Calculated properties

Calculations on neutral interstitial P (P_i) in SrGeP2O8 (C2/c, no. 15) (cell size N_atoms = 48) with vdW-DF yield a total magnetic moment per cell of 1 μB and a maximum spin magnetic moment on a single atom of 0.510 μB.
With r²SCAN, we obtain for the (100) surface of SrCaTe4 (P4/nbm) (6.8 Å film) an ionization potential (IP) of 5.5 eV.
With HSE06, we obtain for NaFeO6I (P312, no. 149) an effective mass of electrons of 1.89 m₀.
Calculations on a (001) thin film of Mo-Ni compound MoNi2 (around 11 angstroms thick, outermost nickel swapped out for silicon) with PBEsol yield a work function Φ of 5.1 eV.
Calculations on a neutral missing Zr atom (V_Zr) (site 1 of 3) in Hf2Zr5C7 (hafnium zirconium carbide) (R-3m, no. 166) (42-atom supercell, referenced to the pure elements) with HSE06 (remark: doubtful: it includes the strain energy of another functional's geometry) yield a formation energy of 10.9 eV.
With MACE-MPA-0 (machine-learned potential), we obtain for the hexagonal U3O8 (10-10) surface (17.6 Å thin film) an E_surf of 0.6 J m-2.
With MEAM (force field), we obtain for a (10-10) slab of Cr-Mn compound Cr2Mn (P-3m1, no. 164) (10.2 Å thin film) an E_surf of 2.1 J m-2.
With PBEsol, we obtain for InAl4As4Sb (Cm, no. 8) an average volume per atom of 25 Å^3/atom.